Computed values

At the MACE-MPA-0 (machine-learned potential) level, CrNi₅P (P4/mmm, No. 123) shows a bulk modulus K of 189 GPa.

According to DFT-PBEsol, Fe₉Al₂In (P3̄m1, No. 164) has a bulk modulus K of 181 GPa.

According to SevenNet-l3i5+D3(BJ) (machine-learned potential), K2Li2TiSe4 (C222) has a bulk modulus K of 21 GPa.

According to rVV10, MoSeTe (P3m1, No. 156) has a bulk modulus K of 44 GPa.

According to MACE-MPA-0 (machine-learned potential), Sc₆TeO₄ (C2/m, No. 12) has a bulk modulus K of 110 GPa.

At the DFT-PBEsol level, ZrNbMo2Si2 (Pmn21) shows a bulk modulus K of 209 GPa.

At the HSEsol level, MoAu3 (R-3m) shows a bulk modulus K of 203 GPa.

According to PET-MAD-S 1.6 (machine-learned potential), CuAl₂AsSe₂ (I4̄m2, No. 119) has a bulk modulus K of 67 GPa.